Simulation summary

| crystal | system | theory | remark | result |
|---|---|---|---|---|
| Si(nPr)(OMe)3 adsorbed on α-cristobalite SiO2(101) with 2.4 OSiMe3 and 2.4 OH per nm² | undissociated, 0.61 molecules/nm² | RPBE-D3//r2SCAN+rVV10 | not checked against measurements; distant slab atoms move, so it may depend on the cell's size; one of several forms of this termination | E_ads (negative for stable adsorption) -0.64 eV |
| CH3F on the hydroxylated (0001) face of alpha-phase Al2O3 bearing 15.3 bridging OH nm⁻² | undissociated, 0.73 molecules/nm² | ωB97M-V//r2SCAN+rVV10 | not checked against measurements | E_ads (negative for stable adsorption) -0.33 eV |
| MoO2Cl2 adsorbed on fluorinated monoclinic HfO2(001), with 7.6 bridging F per nm² | coverage 0.95 per nm², intact | ωB97M-V//r2SCAN+rVV10 | not checked against measurements; partly dissociated, with a bond stretched by over 18%; one of several forms of this termination; the surface is metastable, as it has a lower form | E_ads (negative for stable adsorption) -2.25 eV |
| Si(OEt)4 adsorbed on Si(111), with one H on each top Si atom | coverage 0.87 per nm², intact | RPBE-D3//r2SCAN+rVV10 | not checked against measurements | E_ads (negative for stable adsorption) -0.58 eV |
| TiCl4 adsorption complex on clean W(110) | undissociated, 0.88 molecules/nm² | rev-vdW-DF2 | the same calculation in r2SCAN+rVV10 missed its lab check; at best metastable, as a reacted form is lower in r2SCAN+rVV10 | E_ads (negative for stable adsorption) -3.44 eV |
| CH3OH adsorbed at the Ni-terminated (100) face of δ-Ni2Si, with axes b < a < c | - | RPBE//rev-vdW-DF2 | the same calculation in rev-vdW-DF2 missed its lab check | adsorption energy (negative values indicate binding) -0.33 eV; energy of formation from CH4(g), H2O(g) and H2(g) 0.96 eV |
| AlMe2Cl adsorbed on amorphous Si3N4 with 4.3 F and 4.3 NH per nm² | coverage 0.86 per nm², intact | RPBE-D3//r2SCAN+rVV10 | not checked against measurements; one small patch, and a learned potential made the glass; counts from the monomer, though the vapour can be largely dimers; the surface is metastable, as it has a lower form | E_ads (negative for stable adsorption) -1.15 eV |
| O3 adsorbed on Ru(0001) precovered with 0.6 cymene per nm² | 1.59 nm² cell, cymene: p-cymene | rev-vdW-DF2 | this method missed its lab check on clean surfaces; includes a transfer of charge that depends on the cell, and is probably overstated; an adsorbed state may be short-lived; only a state on top of the layer, and a chemisorbed one may have been missed; it may split as it lands | adsorption energy (negative values indicate binding) -0.72 eV |